Computed values

Within r2SCAN+rVV10, In4As3Se (space group I-42m, tetragonal) is found to have a single-crystal elastic constant C11 of 63.0 GPa, a single-crystal elastic constant C12 of 43.6 GPa, a single-crystal elastic constant C13 of 44.2 GPa, a single-crystal elastic constant C33 of 66.0 GPa, a single-crystal elastic constant C44 of 11.5 GPa and a single-crystal elastic constant C66 of 13.9 GPa. AgVAsO6 (space group C2/c, monoclinic) was studied in r2SCAN, where its single-crystal elastic constant C44 equals 32.6 GPa, its single-crystal elastic constant C55 equals 36.3 GPa, its single-crystal elastic constant C66 equals 65.6 GPa, its single-crystal elastic constant C15 equals 17.0 GPa, its single-crystal elastic constant C25 equals 2.6 GPa and its single-crystal elastic constant C35 equals 18.1 GPa. Within r2SCAN, ZrTiZnN (space group Cmcm, orthorhombic) is found to have a single-crystal elastic constant C11 of 304 GPa, a single-crystal elastic constant C12 of 101 GPa, a single-crystal elastic constant C13 of 100 GPa, a single-crystal elastic constant C22 of 246 GPa, a single-crystal elastic constant C23 of 82.0 GPa and a single-crystal elastic constant C33 of 359 GPa. SrLaAgSeS2 (space group Cmcm, orthorhombic) was studied in r2SCAN+rVV10 (remark: elastically unstable), where its single-crystal elastic constant C11 equals 113 GPa, its single-crystal elastic constant C12 equals 34.9 GPa, its single-crystal elastic constant C13 equals 22.0 GPa, its single-crystal elastic constant C22 equals 66.5 GPa, its single-crystal elastic constant C23 equals 26.0 GPa and its single-crystal elastic constant C33 equals 78.4 GPa.